Calculated properties

According to HSE06 on r²SCAN geometries, a Zn atom (bonded to 4 O at 1.88 to 2.17 Å) in amorphous In-Ga-Zn-O (In:Ga:Zn = 1:2:1) (quenched, defect-free, sample ID 1) (remark: such values missed their lab check; a learned potential made the glass) has a quadrupole coupling C_Q of ⁶⁷Zn of 25.3 MHz.

According to rev-vdW-DF2, the band of the Si-H stretch of SiH3 bonded to O (the higher in wavenumber of 2 such; 2 modes per cell) at the reacting site before the step O-SiH3* + H2O → O-SiH2(OH)* + H2 (earlier: SiH3(NiPr2) binds at O-H and loses NiPr2 as HNiPr2) on SiO2(101) (α-cristobalite, 4.9 single silanols/nm²) (cell area 1.6 nm²) (remark: such values missed their lab check in r2SCAN+rVV10) has a harmonic wavenumber (intensity-weighted mean) of 2178 cm-1.

According to harmonic transition-state theory on r²SCAN+rVV10//rev-vdW-DF2, the reaction WF6* + Si* → WF5* + SiF* on W(110) (remark: the same calculation in rev-vdW-DF2 missed its lab check on barriers) has a log10 of the backward rate constant in s⁻¹ (300 °C, per site at unit coverages) of -14.4.

At the LC-ωPBE-D3(BJ)/SMD//B3LYP-D4 level, the aqueous cleavage of the Hf-O bond of Hf(OH)3-OTi(OH)3 (a cluster model of doped or mixed HfO2) by HF (3 further explicit waters, etchant at 1 mol/L, a path on which the metal first binds the new group) (remark: this method missed its lab check; the metal has fewer neighbors than in many solids, so may react far more easily than its film; the metal may hold too few waters; ωB97M-V's barriers on metals are below measured ones; forms with a further bridge, which can be much lower, were left out) shows a Gibbs energy barrier at 25 °C (largest rise from the reactants or any minimum reached first) of 69.7 kJ/mol and a log10 of the Eyring rate per bond in s⁻¹ (25 °C, 1 mol/L of etchant) of 0.6.

At the r²SCAN+rVV10 level, wurtzite Al0.75Sc0.25N co-doped with Si on 4.17% of cation sites and C on 4.17% of anion sites (no applied stress, one SQS realization with cell contents Al34Sc12Si2C2N46) shows a mean Born effective charge of Al (perpendicular to c) of 2.61 e, a mean Born effective charge of Al (along c) of 2.72 e, a mean Born effective charge of Sc (perpendicular to c) of 3.03 e, a mean Born effective charge of Sc (along c) of 3.30 e, a mean Born effective charge of Si (perpendicular to c) of 2.96 e and a mean Born effective charge of Si (along c) of 3.45 e.

According to r2SCAN, silicon in Fd-3m, cubic (under hydrostatic tension) has a stiffness of the softest long-wavelength acoustic wave (at 12% mean linear strain) of 36.4 GPa.

According to r2SCAN, hexagonal titanium diboride (crystal structure from r2SCAN) has a ballistic conductance per area (across the (0001) plane) of 0.294 ×10¹⁵ S/m², a ballistic conductance per area (across the (10-10) plane) of 0.347 ×10¹⁵ S/m², a ballistic conductance per area (across the (11-20) plane) of 0.349 ×10¹⁵ S/m² and a ballistic conductance per area (across the (10-11) plane) of 0.331 ×10¹⁵ S/m².

At the PBEsol level, the Sn(Al) defect in khatyrkite (copper dialuminide) (remark: not checked against measurements) shows a change in formation energy at a hydrostatic volume change of -1.5% of 86 meV, a change in formation energy at a hydrostatic volume change of +1.5% of -82 meV, a change in formation energy at -2% biaxial strain in the (001) plane of 133 meV, a change in formation energy at +2% biaxial strain in the (001) plane of -96 meV, a change in formation energy at -1% strain under uniaxial stress along [100] of 20 meV and a change in formation energy at +1% strain under uniaxial stress along [100] of -15 meV.

At the HSE06-D3(BJ)//r²SCAN+rVV10 level, the reaction GaH(g) + NH2* → NH(GaH2)* (insertion in a surface bond) at a surface Al atom on otherwise H-covered AlN(0001) (H on three top atoms in four, a neighbouring Al bears H, 1.00 nm² cell) (remark: not checked against measurements; the surface rearranged as it relaxed) shows an adsorption energy before reaction (negative if bound) of -2.84 eV and a reaction energy (from the separated reactants to the product) of -2.19 eV.

According to r2SCAN, an O atom (bonded to 4 In; 3.04 Å from the defect) (the higher in shift of 2 such) at an O vacancy holding two H (charge +2; as one H on metal and a hydroxyl; the missing O was bonded to 4 In; nearest metals In at 2.1 Å, In at 2.2 Å, In at 2.7 Å, In at 3.1 Å and In at 3.5 Å) in amorphous In-Zn oxide (In:Zn = 2:1) (remark: not checked against measurements; a learned potential made the glass; without the cell's charged background, about 0.2 eV higher per unit of positive charge; with the core hole its sign may differ) has an initial-state O 1s binding-energy shift (relative to its element's mean in the defect-free film) of 0.23 eV and an initial-state O 1s binding-energy shift (relative to the same atom without the defect) of 0.23 eV.

According to HSE06, interstitial O near the interface of amorphous SiO2 on amorphous InGaZnO4 (model 2) (at a depth of 1.1 Å in amorphous InGaZnO4 from interface 2, first shell of 2 In + 1 Zn for defect charge +2 and 2 In + 1 Zn for -2) (remark: one site in one model; the defect moves or rebonds away from this site) has a net spin moment (charge state +2) of 2 μB, a length of the O atom's shortest bond, to Zn (charge state +2) of 2.128 Å, an intrinsic atomic orbital (IAO) charge of the O atom (charge state +2) of -0.59 e and a largest Hirshfeld spin of one atom, on O (charge state +2) of 0.77 μB.

At the r2SCAN level, a Ga atom (with a share of the trapped electrons; neighbours O at 1.92, 1.94 and 1.94 Å; nearest metal Zn at 2.48 Å; 3.1 Å from the defect) at interstitial H (charge -1; as a hydroxyl; nearest metals Ga at 2.4 Å, Ga at 2.5 Å, Zn at 2.8 Å, Ga at 2.9 Å and Ga at 3.1 Å) in a-InGaZnO4 (remark: not checked against measurements; a learned potential made the glass; metals trap two of the electrons, and in HSE06 such forms are almost never as stable as charge +1; without the cell's charged background, about 0.2 eV higher per unit of positive charge; with the core hole its sign may differ) shows an initial-state Ga 1s binding-energy shift (relative to its element's mean in the defect-free film) of -0.12 eV and an initial-state Ga 1s binding-energy shift (relative to the same atom without the defect) of -0.06 eV.

According to r²SCAN+rVV10, an R-type MoSe2 homobilayer with AbA BcB stacking (site order: bottom to top, uppercase = anion) (remark: not checked against measurements) has a valence band maximum relative to the vacuum above (at Γ) of -5.398 eV, a share of the valence band maximum on layer 1 from the bottom of 47 %, a share of the valence band maximum on layer 2 from the bottom of 53 %, a conduction band minimum relative to the vacuum above (at K) of -4.046 eV, a share of the conduction band minimum on layer 1 from the bottom of 100 % and a share of the conduction band minimum on layer 2 from the bottom of 0.00 %.

At the HSE06-D3//r²SCAN+rVV10 level, butanal adsorbed on amorphous Al2O3 with 7.2 OH per nm² (associative (non-dissociative) adsorption at 0.90 nm⁻²) (remark: not checked against measurements; one small patch, and a learned potential made the glass; the surface is metastable, as it has a lower form) shows an adsorption energy (negative if bound) of -1.15 eV.

At the r²SCAN+rVV10 level, tetragonal ZrO2:In,Ta (P42/nmc, 12.5% In and 12.5% Ta relative to all cations) (no applied stress, one SQS realization with cell contents Zr24In4Ta4O64) (remark: this method missed its lab check) shows an energy relative to the polar Pca21 phase of 27.9 meV per formula unit.

At the PBEsol (partly with r²SCAN force constants) + T-matrix and Boltzmann transport level, a vacancy on As's site in zinc-blende AlAs in F-43m (charge +1, no free-carrier scattering, 1e20 defects/cm³) (remark: the same calculation in r2SCAN missed its lab check on dopants that give free carriers; the defect's scattering is probably a little low; a lower structure may have been missed; this charge state may not be the stable one; rough, as an atom is too loosely held to be harmonic) shows a mean phonon-defect scattering rate (0.5 THz) of 1.0 ns⁻¹, a mean phonon-defect scattering rate (1 THz) of 380 ns⁻¹, a mean phonon-defect scattering rate (1.5 THz) of 48 ns⁻¹, a mean phonon-defect scattering rate (2 THz) of 43 ns⁻¹, a mean phonon-defect scattering rate (3 THz) of 93 ns⁻¹ and a mean phonon-defect scattering rate (4 THz) of 100 ns⁻¹.

According to transition-state theory on HSE06-D3(BJ)//r²SCAN+rVV10, the etch step (*N)2SiF2 + COF2(g) → (*N)SiF3 + *N(COF) (COF2 breaking the Si-N back bond; once the site has reacted with 1 HF; the site also has a dative bond to *NH2) on β-Si3N4(0001) with surface group densities of 6.0 nm⁻² for NH2 and 6.0 nm⁻² for NH (1.50 nm² surface cell) (remark: r2SCAN+rVV10 missed its lab check on barriers) has a log10 of the rate of crossing the barrier in s⁻¹ (from the gas at 1 Torr, per free site, 25 °C) of -17.7, a log10 of the rate of crossing the barrier in s⁻¹ (from the gas at 1 Torr, per free site, 250 °C) of -10.2, a log10 of the rate of crossing the barrier in s⁻¹ (from the gas at 1 Torr, per free site, 600 °C) of -5.9, a log10 of the rate constant of crossing the barrier in s⁻¹ (from the adsorbed state, 25 °C) of -12.5, a log10 of the rate constant of crossing the barrier in s⁻¹ (from the adsorbed state, 250 °C) of -2.5 and a log10 of the rate constant of crossing the barrier in s⁻¹ (from the adsorbed state, 600 °C) of 2.8.

At the r²SCAN-D4//ωB97X-D3(BJ) level, the polar dissociation of an isolated SiHClI molecule to SiHCl⁺ and I⁻ by electron impact (remark: not checked against measurements) shows a thermochemical threshold energy at 0 K of 8.14 eV.

According to r2SCAN, Al on N's site in a stack of monoclinic HfO2(010) between TiN(001) electrodes with 7.5 more O per nm² (in the electrode's outer plane at interface 1, at a site bonded to 5 Ti, 9.4×10¹³ per cm²) (remark: one site in one model; the defect moves or rebonds away from this site; includes another atom's leaving its site) has a length of the Al atom's shortest bond, to O of 1.85 Å and a Bader charge of the Al atom of 2.54 e.

At the scalar-relativistic PBE0 level, an isolated neutral Ru–Bi atom pair (lowest-lying state found, unrestricted orbitals) (remark: unlike r2SCAN's) shows a net number of unpaired spins (0.9 Å apart) of 1.

According to PW6B95-D3(BJ)//ωB97X-D3(BJ), the product complex of the gas-phase ligand exchange MoCl4 + SiH2I2 → MoCl3I + SiH2ClI (triplet) (remark: not checked against measurements) has an enthalpy at 298 K relative to the separated reactants of -37.9 kJ/mol.

At the LAK on r²SCAN geometries level, an O atom (neighbours Zn at 1.95 Å (which has 4 O), In at 2.11 Å (5 O), In at 2.18 Å (5 O), Zn at 2.21 Å (5 O); 2.82 Å from the defect) at an O vacancy (charge +2; the missing O was bonded to 1 In and 3 Zn; nearest metals Zn at 2.4 Å, Zn at 2.4 Å, Zn at 2.4 Å, In at 2.6 Å and Zn at 3.1 Å) in amorphous In-Ga-Zn oxide (In:Ga:Zn = 1:1:4) (remark: such values missed their lab check; a learned potential made the glass; includes a lasting rearrangement of the glass) shows a quadrupole coupling C_Q of ¹⁷O of -3.62 MHz and a field-gradient asymmetry η of 0.27.

At the PBEsol on rescaled r²SCAN geometries level, the O-O pair (interstitial O) in cobalt in Fm-3m, cubic (108-site supercell, pair separation 3.66 Å, 1 common host neighbor, each O coordinated by 6 Co) (remark: not checked against measurements) shows a binding energy (positive if they attract) of -0.078 eV.

According to HSE06 on r²SCAN+rVV10 geometries, 2L-WS2 on 1L-MoS2 (AbA BaB AcA stacking, lettered from the bottom) (stacking notation starts at the bottom, capitals mark anions, common in-plane lattice imposed on the layers) (remark: not checked against measurements) has a share of the conduction band minimum on layer 2 from the bottom of 0.00 % and a share of the conduction band minimum on layer 3 from the bottom of 0.00 %.

At the optB88-vdW on rev-vdW-DF2 geometries level, an ordered monolayer of the thiol C18H38S (R-SH → RS* + ½ H2, R = octadecyl) on clean Ir(111) single-crystal surface (grafting density 4.49 molecules/nm², 2 per simulation cell) (remark: not checked against measurements; noisy by about 0.05 eV) shows a work function of the uncoated surface of 5.77 eV.

At the r²SCAN+rVV10 level, the reaction Si-O + HCl → Si-Cl + H-O of one molecule with one Si-O bond in Si2N2O (amorphous) (after reaction at a typical Si–O bond with length 1.6 Å and Si–O–Si angle 145°, attacked Si initially having 3 O and 1 N neighbors, leaving O having 2 Si) (remark: a learned potential made the glass; other bonds change too; the attacked bond doesn't fully break) shows a distance from the attacked Si to the leaving O of 1.89 Å, a distance from the attacked Si to the molecule's Cl of 2.18 Å, a distance from the molecule's Cl to the transferred H of 3.39 Å and a distance from the leaving O to the transferred H of 0.99 Å.

At the a collision-limit estimate on r²SCAN-D4//PBE0-D3(BJ) level, the gas-phase reaction Ti(NMe2)3(dmp) → Ti(NMe2)3 + dmp (dmp: 3-dimethylaminopropyl) (remark: not checked against measurements) shows a log10 of an upper bound on the high-pressure rate constant in s⁻¹ (200 °C) of -7.1, a log10 of an upper bound on the high-pressure rate constant in s⁻¹ (300 °C) of -2.0 and a log10 of an upper bound on the high-pressure rate constant in s⁻¹ (400 °C) of 1.5.

According to r2SCAN, the perfect screw dislocation in SiC in F-43m (Burgers vector 1/2⟨110⟩, line along ⟨110⟩, core structure: glide set, reconstructed with a double period, dipole array with cores 15 Å apart) (remark: this method missed its lab check; the lowest core is split in two, so its energy depends on the cell) has a core energy above that of the lowest structure in r2SCAN of 0.054 eV/Å.

According to PBEsol, NaCl-type GaN with Ge on 12.5% of cation sites, compensated by 4.17% cation-site vacancies (no applied stress, one SQS realization with cell contents Ga40Ge6N48) (remark: not checked against measurements) has a lattice constant a of 4.225 Å.

According to scalar-relativistic LDA, an isolated neutral Ge–Pb atom pair (lowest-energy electronic solution found, vs. two non-interacting atoms) (remark: not checked against measurements; lacks spin-orbit coupling, which matters here) has an interaction energy (1.8 Å apart) of 2.733 eV, an interaction energy (2 Å apart) of -0.902 eV, an interaction energy (2.2 Å apart) of -2.546 eV and an interaction energy (2.4 Å apart) of -3.133 eV.

According to rev-vdW-DF2, the transition state for diffusion of O into the Si-terminated C54-TiSi2(111) surface (axes a < b < c, 1.5 O atoms/nm², between its most stable site up to 2.15 Å deep and that 2.15 to 4.3 Å deep) (remark: the clean surface is partly reconstructed) has a vibrational frequency of O in the fixed host (lower of two modes across the path) of 317 cm⁻¹ and a vibrational frequency of O in the fixed host (higher of two modes across the path) of 534 cm⁻¹.

According to r2SCAN, the O(As) defect in CuAu-I ordered In0.5Ga0.5As (In and Ga in alternate (001) planes (the real alloy is mostly random), charge +1, Cs symmetry, atom: the defect's O, with 1 Ga and 2 In as neighbours) has a single-atom (Einstein) wavenumber (stiffest axis, with all other atoms held) of 434 cm-1, a single-atom (Einstein) wavenumber (middle axis, with all other atoms held) of 377 cm-1 and a single-atom (Einstein) wavenumber (softest axis, with all other atoms held) of 222 cm-1.